Computed values

formula & symmetry & case & theory & remark & result \\
\hline
Cs2H2FCl3 & Fmm2 & +1.2% uniaxial strain along [100] & DFT-r2SCAN & - & softest optical mode frequency at q = 0 (negative if unstable) 14.89 cm^-1; average high-frequency dielectric constant 2.289; direction-averaged n(0) 1.513 \\
Cd2Zn3SSe4 & R3m & - & DFT (LDA) & - & average electron effective mass 0.06 m_0 \\
Ni$_{4}$N & Pm$\bar{3}$m & biaxial ε$_{∥}$ = +2.4%, (001) plane & MS-B86bl & doubtful: the cells may be in different spin or electronic states, so their differences needn't come from the stated change & net magnetic moment μ 0.33 μ_B/atom \\
SiSe$_{2}$ & P$\bar{3}$m1 & - & vdW-DF-C09 & - & highest zone-center phonon frequency of the computed cell 466.3 cm^-1 \\
Re$_{7}$Os & P$\bar{6}$m2 & - & DFT (LDA) & - & average DOS within approximately ±0.4 eV of the Fermi level 0.781 states/eV per atom; mixing energy relative to Re and Os in the P63/mmc structure -31.09 meV per atom \\
white tin (Sn) & - & - & DFT-r2SCAN & - & ab-plane ρ × λ 8.485 10⁻¹⁶ Ω m²; ρλ along the c-axis 9.931 10⁻¹⁶ Ω m² \\
HfZr3Pt2N2 & P3m1 & - & r2SCAN+rVV10 & - & average DOS within approximately ±0.2 eV of the Fermi level 0.706 states/eV per atom \\
LaPtSb & P6$_{3}$mc & - & MACE-MPA-0 (machine-learned potential) & - & ΔH$_{f}$ -1.20 eV/atom \\
Nb$_{5}$Fe & P4/mmm & biaxial ε$_{∥}$ = +1.6%, (001) plane & DFT-PBEsol & - & average DOS within approximately ±0.2 eV of the Fermi level 0.975 states/eV per atom; spin polarisation in the vicinity of the Fermi level 5.56 %; maximum local spin moment 1.148 μ_B; strain energy per atom 6.916 meV per atom; mean in-plane stress σ$_{∥}$ (positive = tensile) 4.429 GPa \\
Sc$_{6}$BiAs$_{2}$Se$_{3}$ & C2/m & - & PET-OMat-S (machine-learned potential) & - & softest optical mode frequency at q = 0 (negative if unstable) 58.07 cm^-1 \\
Ti2HfSn & Cmcm & on the lattice of Ti2TaSn & AM05 & - & average DOS within approximately ±0.2 eV of the Fermi level 0.720 states/eV per atom \\
MgSiS$_{3}$ & R$\bar{3}$ & - & DFT-r2SCAN & - & ΔH$_{f}$ -0.98 eV/atom \\
Hg7S5Te2 & R3m & - & PET-MAD-S 1.6 (machine-learned potential) & - & second-order elastic constant C$_{44}$ 11.01 GPa; Poisson's ratio (Hill) 0.370; longitudinal wave velocity of the polycrystalline aggregate 2.951 km/s; polycrystalline transverse sound velocity 1.341 km/s; Debye temperature Θ$_{D}$ from the average sound velocity 147.2 K \\
SnSc$_{4}$S$_{7}$ & P$\bar{3}$m1 & - & r2SCAN+rVV10 & - & theoretical density 3.315 g/cm³; ⟨d$_{NN}$⟩ 2.576 Å; lattice parameter a 3.763 Å; lattice parameter c 21.36 Å; average distance from the S site to its first coordination shell 2.661 Å \\
CrCuTe4 & P2/m & -3% biaxial strain in the (100) plane & HSEsol & - & average DOS within approximately ±0.2 eV of the Fermi level 0.231 states/eV per atom; spin polarisation in the vicinity of the Fermi level 7.40 %; maximum local spin moment 3.242 μ_B; strain energy per atom 14.50 meV per atom; mean in-plane stress σ$_{∥}$ (positive = tensile) -3.154 GPa \\
InAl$_{3}$BP$_{5}$ & R3m & - & DFT-r2SCAN & - & volume per atom 19.8 Å³/atom \\